* MnB₂O₄ (No. 82): r2SCAN magnetization M 0.00 Bohr magnetons per atom